compound & symmetry & system & functional & remark & result \\
\hline
wurtzite GaN & P63mc & B on Ga's site next to a vacancy of Ga, net spin 2 μB at charge -1 and 1 μB at charge -2 & HSE & such values missed their lab check & Franck–Condon relaxation energy in charge state -1 after a vertical transition from charge state -2 0.54 eV; S (q = -1, from the q = -2 geometry) 13; accepting-mode phonon energy ħΩ for charge state -1, along the -1/-2 configuration coordinate 36 meV; Franck–Condon relaxation energy in charge state -2 after a vertical transition from charge state -1 0.61 eV; S (q = -2, from the q = -1 geometry) 14; accepting-mode phonon energy ħΩ for charge state -2, along the -1/-2 configuration coordinate 39 meV \\
vdW stack of 5 MoSe$_2$ monolayers ordered AbA/BcB/AbA/BcB/AbA from the bottom up & - & sites lettered from the bottom, anions in capitals & rev-vdW-DF2 & not checked against measurements & calculated bandgap energy 0.9 eV \\
amorphous indium gallium zinc oxide with an atomic ratio of In:Ga:Zn = 2:3:1 & - & Ga atom (with a share of the trapped electrons; neighbours O at 1.85, 1.91 and 1.95 Å; nearest metal In at 2.75 Å; 1.55 Å from the defect) at an O vacancy (charge 0; the missing O was bonded to 2 In, 1 Ga and 1 Zn; nearest metals Ga at 1.6 Å, In at 1.7 Å, Zn at 2.1 Å, In at 2.5 Å and In at 3.5 Å) & r2SCAN ΔSCF & not checked against measurements; a learned potential made the glass & Ga 2p core-level shift (CLS) from the mean Ga binding energy in the pristine film -0.71 eV \\
aqueous conversion of [Ce(HSO4)(H2O)7]²⁺ (square antiprismatic, doublet, ligand bound by 1 sulfuryl O, protonated at sulfuryl O) to [Ce(HSO4)(H2O)7]²⁺ (capped square antiprismatic, doublet, ligand bound by 2 sulfuryl O, protonated at sulfuryl O) & - & ligand, in any protonation state: sulfate & r2SCAN-D4/SMD//B3LYP-D4 with no outer waters & not checked against measurements; Ce's f orbital was held fixed, which can move it by several kJ/mol & ΔG°(25 °C) 3.6 kJ/mol \\
Mn at the coincidence-site interface formed by Ru(0001) and 3C-SiC(111) with Si termination & - & one solute atom per 0.76 nm², matched at 4:3 surface cells, rotated by 30°, SiC strained by 1.4% and 1.4% & r²SCAN & not checked against measurements; an idealized interface, with no sites tried inside the SiC & solute segregation energy to the free Ru fracture surface relative to a substitutional site in bulk Ru (negative if bound) -0.67 eV \\
unmodified copper (111) & - & ordered monolayer of the carboxylic acid C13H10O2 (R-COOH → RCOO* + ½ H2, R = biphenyl-4-yl), 4.55 molecules per nm², 2 per cell & r2SCAN+rVV10 on rev-vdW-DF2 geometries & not checked against measurements & average reaction energy per adsorbate (uncoated surface and gas as reference, negative = favourable) -1.51 eV; work function Φ of the uncoated substrate 4.96 eV \\
an isolated pair of neutral Cr and Se atoms & - & lowest electronic state found, classical scattering by the repulsive part of the potential, by centre-of-mass energy & scalar-relativistic r2SCAN & not checked against measurements & momentum-transport cross section for collisions at 100 eV 3.82 Å²; momentum-transport cross section for collisions at 300 eV 2.35 Å²; momentum-transport cross section for collisions at 1000 eV 1.21 Å²; momentum-transport cross section for collisions at 3000 eV 0.601 Å² \\
beta-gallia & - & hydrogen–vacancy defect pair (H$_{i}$–V$_{O}$), on the O site with 3 Ga neighbours at a mean 1.91 Å, net spin 1 μB at charge +2 and 0 μB at charge +1, in a metastable form at charge +2 & HISS & one charge is never the lowest (negative U); the pair isn't bound at some charges; from an extrapolated curve; such values missed their lab check & Franck–Condon relaxation energy in charge state +2 after a vertical transition from charge state +1 1.29 eV; S (q = +2, from the q = +1 geometry) 35 \\
surface reaction SiH$_3$I* → SiH$_2$I* + H* on the Si-terminated PtSi(011) surface (axes b < a < c) & - & - & harmonic transition-state theory on rev-vdW-DF2 & this method missed its lab check on barriers & log10(k$_f$/s⁻¹) at 200 °C 8.4; log10(k$_f$/s⁻¹) at 300 °C 9.0; log10(k$_f$/s⁻¹) at 400 °C 9.5; log10 of the site-normalized backward rate constant in s⁻¹ at unit coverages, 300 °C -1.5; log10 of the reactive sticking coefficient at 300 °C -2.7 \\
monoclinic zirconium oxide & - & selenium replacing oxygen (Se$_{O}$), in its lowest form at each charge & HSE & not checked against measurements & ΔE^f (q = 0, hydrostatic, ΔV/V$_0$ = -1.5%) 106 meV; ΔE^f (q = 0, hydrostatic, ΔV/V$_0$ = +1.5%) -133 meV; change in defect formation energy at -2% biaxial strain in the (001) plane for charge state 0 764 meV; change in defect formation energy at +2% biaxial strain in the (001) plane for charge state 0 -663 meV; strain-induced shift in formation energy for charge state q = 0, uniaxial stress along [100], ε = -1% 14 meV; strain-induced shift in formation energy for charge state q = 0, uniaxial stress along [100], ε = +1% -26 meV \\
reaction Mo((CH3)3CN)2(N(CH3)2)2* → Mo((CH3)3CN)2(CH3NCH2)(N(CH3)2)* + H* on Mo(110) precovered with 1.1 (CH3)3CN per nm² & - & 1.75 nm² cell & harmonic transition-state theory on rev-vdW-DF2 & this method missed its lab check on clean surfaces' barriers; an adsorbed state may be short-lived; may be too fast, as any rise to the separated fragments isn't counted & log10(k$_f$/s⁻¹) at 200 °C 10.2; log10(k$_f$/s⁻¹) at 300 °C 10.7; log10(k$_f$/s⁻¹) at 400 °C 11.1 \\
silicon oxycarbide (amorphous, 9 at% C, 0 at% H, model formula Si$_{42}$C$_{10}$O$_{64}$) & - & reaction Si-O + H2 → Si-H + H-O of one molecule with one Si-O bond, at one 1.68 Å bond picked for a low product, with the attacked Si bonded to 3 O and 1 C, and the leaving O to 2 Si at an angle of 125° to the bond, at the transition state & r2SCAN+rVV10 & the glass is a bond-switching model & Bader atomic charge Q of the attacked silicon centre 3.06 e; atoms-in-molecules (AIM) net charge of the leaving oxygen -1.52 e; Bader charge of the molecule's attacking hydrogen -0.48 e; partial charge (Bader) on the transferred H 0.43 e \\
a-Si$_3$N$_4$ with 4.3 NH$_2$/nm² and 4.3 NH/nm² & - & reaction N-H* + SiMe2(NMe2)2 → N-SiMe2(NMe2)* + HNMe2 (SiMe2(NMe2)2 = bis(dimethylamino)dimethylsilane), 1.16 nm² cell, gas at 10 Pa & transition-state theory on optB88-vdW//r2SCAN+rVV10 & r2SCAN+rVV10 missed its lab check on sticking probabilities; its edge-sharing tetrahedra may be unusually reactive; one patch of a glass that a learned potential made; the slab has a lower form & Arrhenius activation energy E$_a$ with the adsorbed state as initial state, T = 250 °C 1.42 eV; log10 of the rate constant from the adsorbed state in s⁻¹ at 250 °C -2.4; log10 of the reverse rate constant in s⁻¹ at 250 °C -4.2; log10 of the reaction probability per surface collision at 250 °C -12.8 \\
c-elemental silicon & - & hydrogen–tin defect pair (H$_{i}$–Sn$_{Si}$), net spin 0 μB at charge +1 and 1 μB at charge 0, in a metastable form at charge +1 & r²SCAN & one charge is never the lowest (negative U); one charge would lose its carrier to a band & mass-weighted displacement ΔQ between charge states +1 and 0 1.27 amu^½ Å; peak atomic displacement for the +1/0 charge-state pair 0.10 Å \\
Ge (germanium) & Fd$\bar{3}$m & (111) ISF, repeated every 46 Å & r²SCAN & not checked against measurements & calculated E$_g$ without the fault 0.355 eV \\
reaction SiH2SiH2* → 2 SiH2* on Ni-terminated δ-Ni2Si(100) (axes b < a < c) & - & - & optB88-vdW//rev-vdW-DF2 & not checked against measurements & reaction energy with each species adsorbed separately 0.18 eV \\
the gas-phase dissociation SiI(NMe2)3 → Si(NMe2)3 + I & - & - & B2GP-PLYP-D3(BJ)//ωB97X-D3(BJ) & not checked against measurements & bond dissociation energy (BDE) at 0 K 3.60 eV \\
Fe & Im-3m & interstitial N at the 1/2⟨111⟩ edge dislocation, Burgers vector 1/2⟨111⟩, line along ⟨112⟩, glide plane (110), one defect per 7.0 Å of line & RPBE & functionals differ widely in iron & Hirshfeld moment on the N atom in the bulk crystal 0.04 Bohr magnetons \\
quartz (silicon dioxide) & P3$_2$21 & fluorine–germanium defect pair (F$_{i}$–Ge$_{Si}$), charge 0, spin 1/2, about C1 symmetry, nucleus: Si with 4 O at 1.61 to 1.62 Å, 4.29 Å from the atom with the most spin & DD-PBE0 on HSE06 geometries & HSE06, which gave the structure, may spread the hole too far & atomic spin population (Voronoi partitioning) 0.000 electrons \\
α-Al2O3 & R-3c & C on O's site next to C on O's site, charge +2 & r²SCAN & such values missed their lab check, which had only other elements & Al 2p E$_B$(defective) − E$_B$(pristine) in the initial-state picture for an atom 3.5 Å from the defect centre 0.85 eV \\
gas-phase reaction Rh(Me-amd)(cod) + H2 → RhH(cod) + HMe-amd & - & Me-amd: N,N'-dimethylacetamidinato, cod: 1,5-cyclooctadiene & ωB97M(2)//PBE0-D3(BJ) & not checked against measurements & enthalpy of reaction at 298 K 156.0 kJ/mol \\
the gas-phase dissociation Ga(NH2)3 → Ga(NH2)2 + NH2 & - & - & B2GP-PLYP-D3(BJ)//ωB97X-D3(BJ) & not checked against measurements & bond dissociation energy (BDE) at 0 K 3.81 eV \\
gaseous MoOF4⁺ & - & doublet, cation of: tetrafluorooxomolybdenum & ωB97X-D3(BJ) & - & zero-point vibrational energy 0.325 eV; lowest harmonic frequency 49 cm⁻¹; highest ν$_{harm}$ 1199 cm⁻¹ \\
Hf$_{0.5}$Zr$_{0.5}$O$_2$:Ge (Pca2₁, Ge on 6.25% of cation sites) & - & (001) film at -2% biaxial strain, one quasi-random Hf15Zr15Ge2O64 cell, single domain, axis 1 the long one and 3 along the polarization as counted from fluorite & GGA-PBEsol & not checked against measurements & elastic modulus C11 402 GPa; elastic modulus C22 385 GPa; elastic modulus C33 405 GPa; elastic modulus C23 146 GPa; elastic modulus C13 125 GPa; elastic modulus C12 176 GPa \\